First-principles data

When La3FeAu in C2/m is calculated with r2SCAN, the states at Fermi level with spin-orbit coupling is 0.89 per eV per atom.